PET-OMat-S (machine-learned potential) predicts that Sc₂GeSe in R3̄m has an energy of formation of -1.25 eV/atom.

GGA-PBEsol gives Ca2MgCoRh in C2/c an energy of formation of -0.09 eV/atom.

r²SCAN gives GaAl₃Ba₂O₈ in P3 an energy of formation of -3.10 eV/atom.

LDA gives ZnTiO3 in Cmc21 (remark: doubtful: it includes the strain energy of another functional's geometry) an energy of formation of -2.69 eV/atom. Experimentally, ZnTiO3 (R-3) has a formation enthalpy of -309.1 kcal/mol (298 K).

GGA-PBEsol gives Zn₂YbAs₂ in P3̄m1 an energy of formation of -0.64 eV/atom.

MACE-MPA-0 (machine-learned potential) gives In₂O₃ in C2/m an energy of formation of -1.67 eV/atom. Experimentally, In2O3 (Ia-3) has a formation enthalpy of -925.27 kJ/mol (298 K).

HSE gives Bi₂Ba₆K₃SbO₃ in C2/m an energy of formation of -1.57 eV/atom.

r²SCAN gives InZnAsSe in R3m an energy of formation of -0.57 eV/atom.